First-principles data

compound & case & theory & remark & result \\
\hline
Sb2Te3 & recoiling Te atom, tetradymite structure, bonded to 6 Sb, 140-atom cell at 0 K, at r2SCAN+rVV10's lattice, kicked along [0.61 -1 0.39 -0.08], 37° from pointing at a bonded neighbour, on a line that passes 1.6 Å from the Te atom 4.0 Å ahead & r2SCAN molecular dynamics & - & peak kinetic energy of the most energetic secondary recoil for a primary recoil of 6.91 eV 1.2 eV; peak kinetic energy of the most energetic secondary recoil for a primary recoil of 9.95 eV 1.8 eV; peak kinetic energy of the most energetic secondary recoil for a primary recoil of 11.9 eV 2.1 eV; peak kinetic energy of the most energetic secondary recoil for a primary recoil of 14.3 eV 2.4 eV; peak kinetic energy of the most energetic secondary recoil for a primary recoil of 17.2 eV 2.8 eV; peak kinetic energy of the most energetic secondary recoil for a primary recoil of 18.8 eV 3.1 eV \\
Ta_2 on clean Ge(100)-p(2×2) with buckled dimers & lowest-energy motif found, surface reactions not excluded & r2SCAN+rVV10 & this method missed its lab check; may include a change of the surface itself; an atom lies within the surface; the lowest form lies wholly beneath the top layer; it reacts with the surface, and a lower structure may well be missing & per-atom dissociation energy of the supported cluster into isolated adatoms -0.27 eV \\